{"formula": "Ga5GeRh6", "sg": "Cmmm", "xc": "r²SCAN", "V/N [Å3/atom]": 13.7}